Simulation summary

rev-vdW-DF2 on r2SCAN+rVV10 geometries run on Nb2O5 in the amorphous state, reaction Nb-O + H2 → Nb-H + H-O of one molecule with one Nb-O bond, at one 3.99 Å bond picked for a low transition state, with the attacked Nb bonded to 6 O, and the leaving O to 2 Nb at angles of 55° and 167° to the bond (remark: barely checked against measurements; a learned potential made the glass; other bonds change too; probably about 0.2 eV too low, to judge by coupled cluster on molecules; the search is unsure in glasses with a metal; reducing the cations instead may be far more favourable; the attacked bond doesn't fully break; counted from a lower form of the glass) finished: transition-state energy (relative to the free gas and the empty glass) = 0.69 eV